ε-FeSi was studied in r2SCAN+rVV10 (remark: the magnetic order is undecided), where its net magnetic moment equals 0.00 μB per atom. Measurements on FeSi (phase not stated) find a saturation moment per atom of 0.1 μB (5 K, disordered alloy, per Fe atom, magnetisation measurements).
GdNaO4Ti in Pbcm was studied in r2SCAN, where its volume equals 12.6 Å³ per atom.